First-principles data

We ran EAM (force field) on orthorhombic Ag6 Cu2 Ti1 [Immm] and found that its transverse acoustic velocity v_T in polycrystalline form is 1.982 km/s and its Debye temperature from elastic constants is 262.3 K. When monoclinic Pb3 S1 Se1 Te1 [C2/m] is calculated with DFT-PBEsol, the transverse acoustic velocity v_T in polycrystalline form is 1.856 km/s and the Debye temperature from elastic constants is 200.0 K.